First-principles data

Task: estimate the vdW-DF result for Ba2CuZn (R3m).
Answer: volume 38 Å3/atom

Task: estimate the rev-vdW-DF2 result for CaLaRu2Sn2 (P4mm).
Answer: volume 25 Å3/atom